IrPtPd2Si4 (Pm), Cd-for-Pd substitution (next to 2 Pd, 2 Pt and 6 Si), 12.5% Cd doping; DFT (r2SCAN); electronic density of states near the Fermi level (within about 0.4 eV): 0.229 states/eV per atom
VWGe2Si2 (Amm2); DFT (r2SCAN); electronic density of states near the Fermi level (within about 0.4 eV): 0.325 states/eV per atom
ordered Hf0.25Ti0.75N (R-3m); RPBE; electronic density of states near the Fermi level (within about 0.4 eV): 0.381 states/eV per atom
SnPtSe4 (P-3m1); optB88-vdW; electronic density of states near the Fermi level (within about 0.4 eV): 0.206 states/eV per atom
Sn2Pb3Si3 (P3m1), P-for-Si substitution (site 1 of 3), 16.7% P doping; RPBE; electronic density of states near the Fermi level (within about 0.4 eV): 0.215 states/eV per atom
Hf3Ru2 (P-3), Co-for-Ru substitution (8-fold site), site fraction 1/12; DFT (PBE); electronic density of states near the Fermi level (within about 0.4 eV): 0.874 states/eV per atom
Sb2STe2 (C2/m); SCAN (remark: doubtful: the average over energy may be far from the value at the Fermi level itself, and can even change the other way); electronic density of states near the Fermi level (within about 0.4 eV): 0.040 states/eV per atom
Cr (Im-3m); DFT-LDA (remark: doubtful); electronic density of states near the Fermi level (within about 0.4 eV): 0.775 states/eV per atom